DFT results

Formula & System & Functional & Remark & Energy of reaction with all species adsorbed separately [eV] \\
\hline
surface reaction CH3CH2I_ads → CH2CH2I_ads + H_ads on Ir(111) with 2.9 × 10¹⁴ cm⁻² of preadsorbed CH2CHCH2 & supercell area of 1.03 nm² & rev-vdW-DF2 & not checked against measurements; the layer rearranges into a higher form than its reference, and a lower one may exist & 0.03 \\
Cl-transfer step from adsorbed Al(CH3)3Cl to the Rh(100) surface, Al(CH3)3Cl* → Al(CH3)3* + Cl* & - & RPBE//rev-vdW-DF2 & this method puts whole depositions too far uphill & -0.69 \\
elementary step Al(C2H5)2Cl* → Al(C2H5)2* + Cl* on the Al/Cu-terminated η2-CuAl(001) surface, with cell axes ordered b < c < a & - & RPBE//rev-vdW-DF2 & this method puts whole depositions too far uphill & 0.12 \\
CHCCHC(a) → CCHCC(a) + H(a) on RuAl(110)-Al/Ru & - & RPBE//rev-vdW-DF2 & not checked against measurements & 0.08 \\